Calculated properties

When a Ga atom (bonded to 4 O; 3.64 Å from the defect) at an O vacancy (charge +2; the missing O was bonded to 3 In and 1 Ga; nearest metals In at 1.9 Å, In at 2.2 Å, Ga at 2.4 Å, In at 2.6 Å and In at 3.3 Å) in amorphous indium-gallium oxide (3:1 In:Ga) is calculated with DFT-r2SCAN (remark: not checked against measurements; a learned potential made the glass; without the cell's charged background, about 0.2 eV higher per unit of positive charge; with the core hole its sign may differ), the initial-state Ga 1s binding-energy shift (relative to its element's mean in the defect-free film) is 0.48 eV and the initial-state Ga 1s binding-energy shift (relative to the same atom without the defect) is 0.66 eV.

We ran DFT-r2SCAN on a Ga atom (with a share of the trapped electrons; neighbours O at 1.88, 1.93 and 1.96 Å; nearest metal Zn at 2.65 Å; 1.74 Å from the defect) at an O vacancy holding one H (charge -1; as H on metal; the missing O was bonded to 1 In, 1 Ga and 1 Zn; nearest metals Zn at 1.7 Å, Ga at 1.7 Å, In at 2.3 Å, In at 2.8 Å and Zn at 3.2 Å) in a-In–Ga–Zn–O with cation ratio In:Ga:Zn = 2:1:3 (remark: not checked against measurements; a learned potential made the glass; it may ionize in a larger cell; metals trap two of the electrons, and in HSE06 such forms are almost never as stable as charge +1; without the cell's charged background, about 0.2 eV higher per unit of positive charge; with the core hole its sign may differ) and found that its initial-state Ga 1s binding-energy shift (relative to its element's mean in the defect-free film) is -0.10 eV and its initial-state Ga 1s binding-energy shift (relative to the same atom without the defect) is 0.04 eV.

We ran DFT-r2SCAN on a Ga atom (bonded to 4 O; 3.38 Å from the defect) at interstitial H (charge -1; as a hydroxyl; nearest metals Zn at 2.4 Å, Zn at 2.5 Å, Ga at 2.9 Å, Ga at 3.2 Å and In at 3.3 Å) in amorphous In-Ga-Zn oxide (In:Ga:Zn = 3:1:2) (remark: not checked against measurements; a learned potential made the glass; it may ionize in a larger cell; metals trap two of the electrons, and in HSE06 such forms are almost never as stable as charge +1; includes a lasting rearrangement of the glass; without the cell's charged background, about 0.2 eV higher per unit of positive charge; with the core hole its sign may differ) and found that its initial-state Ga 1s binding-energy shift (relative to its element's mean in the defect-free film) is -0.18 eV and its initial-state Ga 1s binding-energy shift (relative to the same atom without the defect) is -0.18 eV.

When a Ga atom (with a share of the trapped electrons; neighbours O at 1.84, 1.98 and 1.98 Å; nearest metal Ga at 2.48 Å; 1.42 Å from the defect) at an O vacancy with one H 2.1 Å away (charge -1; as H on metal; the missing O was bonded to 2 Ga and 1 Zn; the metals nearest to the vacant site are Ga at 1.4 Å, Ga at 1.4 Å, Zn at 2.1 Å, In at 3.1 Å and Zn at 3.1 Å) in amorphous In-Ga-Zn oxide (In:Ga:Zn = 1:1:2) is calculated with DFT-r2SCAN (remark: not checked against measurements; a learned potential made the glass; metals trap two of the electrons, and in HSE06 such forms are almost never as stable as charge +1; without the cell's charged background, about 0.2 eV higher per unit of positive charge; with the core hole its sign may differ), the initial-state Ga 1s binding-energy shift (relative to its element's mean in the defect-free film) is 0.27 eV and the initial-state Ga 1s binding-energy shift (relative to the same atom without the defect) is 0.48 eV.

We ran DFT-r2SCAN on a Ga atom (bonded to 4 O; 3.98 Å from the defect) at an O vacancy holding one H (charge -1; as H on metal; the missing O was bonded to 1 In and 2 Ga; nearest metals Ga at 1.6 Å, In at 1.7 Å, Ga at 2.2 Å, Ga at 3.3 Å and In at 3.4 Å) in amorphous In-Ga oxide (In:Ga = 1:5) (remark: not checked against measurements; a learned potential made the glass; metals trap two of the electrons, and in HSE06 such forms are almost never as stable as charge +1; includes a lasting rearrangement of the glass; without the cell's charged background, about 0.2 eV higher per unit of positive charge; with the core hole its sign may differ) and found that its initial-state Ga 1s binding-energy shift (relative to its element's mean in the defect-free film) is -0.10 eV and its initial-state Ga 1s binding-energy shift (relative to the same atom without the defect) is 0.12 eV.

We ran DFT-r2SCAN on a Ga atom (bonded to 4 O; 2.75 Å from the defect) at interstitial H (charge -1; as a hydroxyl; nearest metals In at 2.4 Å, Ga at 2.4 Å, Ga at 2.5 Å, Ga at 2.8 Å and Ga at 3.1 Å) in amorphous indium-gallium oxide (1:1 In:Ga) (remark: not checked against measurements; a learned potential made the glass; it may ionize in a larger cell; metals trap two of the electrons, and in HSE06 such forms are almost never as stable as charge +1; without the cell's charged background, about 0.2 eV higher per unit of positive charge; with the core hole its sign may differ) and found that its initial-state Ga 1s binding-energy shift (relative to its element's mean in the defect-free film) is 0.26 eV and its initial-state Ga 1s binding-energy shift (relative to the same atom without the defect) is 0.24 eV.

We ran DFT-r2SCAN on a Ga atom (bonded to 4 O; 3.05 Å from the defect) at two interstitial H from a split H2 (charge 0; as one H on metal and a hydroxyl; the metals nearest to either H are Ga at 1.6 Å, Ga at 2.4 Å, Ga at 2.5 Å, Zn at 2.8 Å and Ga at 3.0 Å) in amorphous gallium-zinc oxide (5:1 Ga:Zn) (remark: not checked against measurements; a learned potential made the glass; with the core hole its sign may differ) and found that its initial-state Ga 1s binding-energy shift (relative to its element's mean in the defect-free film) is -0.18 eV and its initial-state Ga 1s binding-energy shift (relative to the same atom without the defect) is -0.17 eV.

When a Ga atom (bonded to 4 O; 3.50 Å from the defect) at an O vacancy (charge 0; the missing O was bonded to 2 In, 1 Ga and 1 Zn; nearest metals In at 1.9 Å, Ga at 2.2 Å, Zn at 2.4 Å, In at 2.8 Å and Ga at 3.5 Å) in amorphous In-Ga-Zn oxide (In:Ga:Zn = 2:3:1) is calculated with DFT-r2SCAN (remark: not checked against measurements; a learned potential made the glass; with the core hole its sign may differ), the initial-state Ga 1s binding-energy shift (relative to its element's mean in the defect-free film) is 0.13 eV and the initial-state Ga 1s binding-energy shift (relative to the same atom without the defect) is 0.11 eV.